DFT results

Within r²SCAN+rVV10, CsHgAsCl6 (P312) is found to have a volume per atom of 33 A^3/atom.